crystal & case & functional & remark & result \\
\hline
gas-phase dissociative electron attachment e⁻ + In(allyl)3 → In(allyl)2⁻ + allyl & - & B2GP-PLYP-D3(BJ)//ωB97X-D3(BJ) & not checked against measurements & thermochemical threshold energy at 0 K 0.02 eV \\
pristine Ru(0001) & triethylaluminium adsorbed on a full inhibitor layer of (dimethylamino)trimethylsilane (bound by SiMe3(NMe2) → SiC5H14N* + ½ H2; 1.9 per nm²), less one molecule per cell,, 1.57 nm² cell & transition-state theory on rev-vdW-DF2//r2SCAN+rVV10 & not checked against measurements; with estimated vibrations & Arrhenius activation energy of molecular desorption (250 °C) 2.08 eV; log10 of the rate constant of molecular desorption in s⁻¹ (150 °C) -4.9; log10 of the rate constant of molecular desorption in s⁻¹ (250 °C) -0.1; log10 of the rate constant of molecular desorption in s⁻¹ (350 °C) 3.1 \\